Computed values

HSE06-D3(BJ)//r2SCAN+rVV10 gives the etch step (*O)SiF3 + HCl(g) → *OH + SiClF3(g) (HCl breaking the last Si-O back bond; once the site has reacted with 2 HF) on OH-terminated a-SiO2, 4.1 OH/nm² (at a site where one Si atom starts bonded to F at 1.56, F at 1.57, F at 1.57, O at 1.60 Å, 1.45 nm² cell) (remark: not checked against measurements; a better way to the gas may need less; one patch of a glass that a learned potential made; one site of one small amorphous model; the surface is metastable, as it has a lower form) a reaction energy of the product desorption step of 0.40 eV.
rev-vdW-DF2//r2SCAN+rVV10 gives the etch step (*Si)SiCl3 + *Si-Cl → *Si-*Si + SiCl4(g) (SiCl4 leaving, with a neighbour's Cl; once the site has reacted with 2 Cl2) on mono-Cl-terminated Si(100)-(2×1) (one Cl bonded to each dimer atom) (1.18 nm² cell) (remark: r2SCAN+rVV10 missed its lab check on desorption; a better way to the gas may need less; includes the strain of a crowded layer) a reaction energy of the product desorption step of -0.06 eV.
rev-vdW-DF2//r2SCAN+rVV10 gives the etch step (*Si)SiCl3 → *SiCl + SiCl2(g) (SiCl2 leaving; once the site has reacted with 2 Cl2) on Si0.5Ge0.5(100)-(2×1), with one Cl on each dimer atom (1.22 nm² cell) (remark: r2SCAN+rVV10 missed its lab check on desorption; a better way to the gas may need less; includes the strain of a crowded layer; one random arrangement of the alloy) a reaction energy of the product desorption step of 0.30 eV.